DFT results

* Bi3InSe6 [R3m], temperature: 900, bands: hse06: Boltzmann transport at a constant relaxation time (r2SCAN's bands fitted to HSE06's, with spin-orbit coupling) Seebeck coefficient S at 900 K and zero doping -122 μV/K